We ran r2SCAN on Rh$_{4}$YSr (space group F$\bar{4}$3m) and found that its avg. Bader vol. (Sr) is 15.9 Å^3, its avg. Bader vol. (Y) is 15.1 Å^3 and its avg. Bader vol. (Rh) is 19.5 Å^3.